Simulation summary

* WAl (space group Pmma, no. 51): PET-OMAD-S (machine-learned potential) volume per atom 15.1 Å³ per atom
* ordered Bi2Se0.5Te2.5 (space group R-3m, no. 166), +1.6% uniaxial strain along [1-100]: GFN1-xTB (tight binding) volume per atom 29.4 Å³ per atom
* MgVO3 (space group Cmcm, no. 63): r²SCAN ΔE_f -2.81 eV/atom
* Ag4TiTe4 (space group I-42m, no. 121): HSE calculated bandgap energy 1.59 eV